Calculated properties

When Ba$_{2}$VO$_{4}$ in I4/mmm is calculated with PET-OMat-S (machine-learned potential) (remark: without LO-TO splitting), the highest optical phonon frequency at Γ is 549 cm⁻¹.